Calculated properties

formula	space group	method	result
Ga2ZnGeP4	I-42m, no. 121	DFT (r2SCAN)	calculated density 4.15 g cm⁻³; formation energy with respect to competing phases 1 meV per atom; cohesive energy (E_coh) 3.48 eV per atom
Ir6Er2B	Fm-3m, no. 225	DFT-PBEsol	calculated density 18.64 g cm⁻³; formation energy with respect to competing phases -54 meV per atom; electronic density of states at the Fermi level N(E_F) 0.42 per eV per atom
ZnSbP	P4_12_12, no. 92	DFT (r2SCAN)	calculated density 4.85 g cm⁻³; cohesive energy (E_coh) 2.59 eV per atom
InHfSc2B4	P-6m2, no. 187	DFT (r2SCAN)	calculated density 6.75 g cm⁻³; cohesive energy (E_coh) 6.04 eV per atom; electronic density of states at the Fermi level N(E_F) 0.362 per eV per atom